Computed values

MACE-MPA-0 (machine-learned potential) predicts that the (100) surface of BeHgS2 [Pna21] (6.4 Å film) has a γ$_{surf}$ of 0.26 J/m^2.
DFT-HSE06 gives SiO2 [P21/c] a calculated energy gap of 7.50 eV. When SiO2 (amorphous) is measured, the band gap is 8.9 eV (approximate).
TASK gives Ga-site Ni in Ga$_{2}$SiO$_{5}$ [Cmcm] (x_Ni = 25%) a net magnetic moment of the simulation cell (spin only) of 0.998 μ_B and a largest on-site spin moment of 0.880 μ_B.
DFT-HSE06 predicts that a HfTiCu(110) slab [P4/mmm] (8.6 Å slab) (remark: doubtful: it includes the strain energy of another functional's geometry) has a γ$_{surf}$ of 2.07 J/m^2.
DFT-r2SCAN gives a Ni$_{3}$CuAl$_{2}$(100) slab [Cmmm] (5.2 Å slab) a mean distance to the closest neighbouring atom of 2.439 Å, a film thickness (nucleus to nucleus) of 3.443 Å and a smallest interatomic separation of 2.418 Å.
DFT-PBEsol predicts that a neutral Pb vacancy in PbSnS2 [P-1] (32-atom cell, from the pure elements) (remark: doubtful) has a defect formation energy of 1.08 eV.
DFT-PBEsol predicts that Ti2Pt2CoCu3 [Pm] has a mixing energy relative to TiPtCu$_{2}$ and TiPtCo$_{2}$ in the P21/m structure of 2.506 meV per atom.
DFT-r2SCAN predicts that the (10-11) surface of MgMn2F6 [R-3] (9.2 Å film) has an electron affinity of 2.84 eV.
DFT-PBEsol gives the neutral H interstitial in CsRbIn$_{2}$O$_{2}$ [Cm] (vs. pure elements, 36 atoms/cell) a defect formation energy of 0.67 eV.
DFT-PBEsol predicts that neutral antisite Co on the Ni sublattice (13-fold site) in Ti$_{3}$Co$_{4}$Ni$_{2}$Al$_{3}$ [P4mm] (calculated in a cell of 48 atoms) (remark: doubtful) has a net magnetic moment of the simulation cell (spin only) of 0.386 μ_B and a largest on-site spin moment of 0.212 μ_B.
WC gives Cl substituting for S in FeRh2S4 [I41/amd] (1 in 16) (remark: doubtful) a DOS near E$_{F}$ (about ±0.4 eV) of 0.546 states/eV per atom and a largest on-site spin moment of 1.791 μ_B.
DFT-HSE06 gives MoNi$_{5}$ [Cmmm] (remark: doubtful: it includes the strain energy of another functional's geometry) an E$_{form}$ of 0.15 eV/atom.